Calculated properties

* PbGe3Se4 (space group Pm): HISS+SOC (remark: doubtful: it includes the strain energy of another functional's geometry) E_mix (ref. GeSe and PbSe, both R-3m) 28.40 meV per atom